DFT (r2SCAN) gives Cu3RhCa4 (No. 25) an elastic constant C11 of 61.7 GPa, an elastic constant C12 of 31.0 GPa, an elastic constant C13 of 30.8 GPa, an elastic constant C22 of 74.6 GPa, an elastic constant C23 of 34.6 GPa and an elastic constant C33 of 62.2 GPa. DFT (r2SCAN) predicts that IrGaCaO6 (No. 163) has a number of electrons in occupied 2p states per O atom of 4.9 and a band center ε_2p − EF of occupied O states of -2.92 eV. r²SCAN+U gives V2NaO4 (No. 15) an average electron effective mass of 4.10 m₀. DFT (r2SCAN) predicts that Cr4GaC2P (P-6m2) has a d ln μ/d ln V of the magnetic moment μ of 1.71 and a bulk modulus (K) of 141 GPa. DFT (r2SCAN) predicts that In3AuSr (No. 107) has a number of electrons in occupied 5d states per Au atom of 9.6, a band center ε_5d − EF of occupied Au states of -4.87 eV, a number of electrons in occupied 5s states per In atom of 1.2, a band center ε_5s − EF of occupied In states of -5.54 eV, a number of electrons in occupied 5p states per In atom of 2.3 and a band center ε_5p − EF of occupied In states of -2.88 eV. r²SCAN with spin–orbit coupling gives CaMg(AsO4)F (C2/c) a spin-splitting energy ΔE (VB) of 0.00 meV, a valence-band spin-splitting strength αv of 0.00 eV Å, a spin splitting of the conduction band of 0.00 meV and a conduction band spin splitting parameter αc of 0.00 eV Å. DFT (r2SCAN) gives AlY6Si2 (No. 71) a plasma frequency of 1.33 eV, a root-mean-square Fermi velocity of 1.74 ×10⁵ m/s, a resistivity–mean free path product (ρλ) of 52.2 ×10⁻¹⁶ Ω m², a min. plasma freq. of 1.22 eV, a largest principal value of ωp of 1.39 eV and a ρλ product along the best axis of 50.2 ×10⁻¹⁶ Ω m². DFT (r2SCAN) predicts that SrRh2(SeO3)4 (P2/m) has an electric field gradient Vzz at Sr of -2.62 ×10²¹ V/m², a η of the EFG at Sr of 0.70, a magnitude of the Sr quadrupole coupling constant of 19.3 MHz and a frequency of the uppermost Sr NQR line of 3.09 MHz.